Crystal, Space group, Functional, Result
Pt2AgAu, R-3m, r2SCAN+rVV10, volume 15.9 Å3/atom
LiMgBeH5, P-1, HSE06, computed direct band gap 5.61 eV
Bi2MnO3F3, Cc, r2SCAN+rVV10, net magnetic moment μ 0.00 Bohr magnetons per atom
Ca3Y2Sb4, P-3m1, HSE06, computed bandgap 0.84 eV